beryllium carbonate (space group #146) by HSE -> heat of formation -1.87 eV atom⁻¹; vs observed: BeCO3 (phase not stated): formation enthalpy = -234.6 kcal/mol (298 K)
La7Sb3As6 (space group Fm-3m) by r²SCAN -> shear modulus μ 38 GPa, elastic modulus (E) 96 GPa